Computed values

Compound, Symmetry, System, Theory, Remark, Specific surface energy [J m-2]
MnGaGe, P4/nmm, "(100) surface, 5.9 Å film", PBEsol, doubtful: it includes the strain energy of another functional's geometry, 1.49
monoclinic AgAl5(100), C2/m, 21.2 Å film, PET-MAD-S 1.6 (machine-learned potential), -, 1.02